Simulation summary

aluminum nitride, Ti_Al defect, charge -1, spin 1, about C3v symmetry, nucleus: Al with 4 N at 1.85 to 1.92 Å, 2.93 Å from the atom with the most spin, mean of 3 alike / DFT-HSE06 (remark: the isotropic part lacks core polarization) / principal ²⁷Al hyperfine value (smallest in size) 6.33 MHz / principal ²⁷Al hyperfine value (middle in size) 7.00 MHz / principal ²⁷Al hyperfine value (largest in size) 7.77 MHz
α-Al2O3 [R-3c], C on O's site next to Zn on Al's site, charge 0, spin 1/2, about C1 symmetry, nucleus: Al with 5 O at 1.87 to 1.98 Å and 1 C at 1.94 Å, 1.94 Å from the atom with the most spin / DFT-HSE06 (remark: this charge is never the stable one; the isotropic part lacks core polarization) / principal ²⁷Al hyperfine value (smallest in size) -36.7 MHz / principal ²⁷Al hyperfine value (middle in size) -37.5 MHz / principal ²⁷Al hyperfine value (largest in size) -38.5 MHz